Compound, Case, Method, Remark, Transition-state energy relative to the separately adsorbed reactants [eV]
step in which adsorbed CH3C(CH)O and adsorbed O react to give adsorbed CH3C(C)O and adsorbed OH on Ru(10-15), -, RPBE//rev-vdW-DF2, -, 1.26
reaction RhCp(CO)2* + H* → Rh(CO)2* + CpH* on Rh(211), -, rev-vdW-DF2, "this method missed its lab check; a bond is so stretched that an adsorbate may be little more than its pieces; the saddle is only one stage's, and another may be higher; DFT didn't follow the whole path", 0.86
reaction Ir(MeCp)(cod)* + O* → Ir(cyclo[C(CH2)CHCHCHCH])(cod)* + OH* on Ir(111), "cod: 1,5-cyclooctadiene", r2SCAN+rVV10//rev-vdW-DF2, the same calculation in rev-vdW-DF2 missed its lab check, 1.12
surface reaction MoF(ads) + H(ads) → Mo(ads) + HF(ads) on Mo(321), -, rev-vdW-DF2, this method missed its lab check, 2.21
Ti(CH3)* + H* → Ti* + CH4* step on the Al-terminated (110) facet of Al3Ti, -, optB88-vdW//rev-vdW-DF2, "the same calculation in rev-vdW-DF2 missed its lab check; the saddle is only one stage's, and another may be higher; DFT didn't follow the whole path", 0.44
bimolecular surface reaction of Al(CH3)3 and WCl5 adsorbates to Al(CH3)3Cl and WCl4 adsorbates on the (110) face of tungsten, -, r2SCAN+rVV10//rev-vdW-DF2, "the same calculation in rev-vdW-DF2 missed its lab check; only an estimate, as no saddle converged", 0.27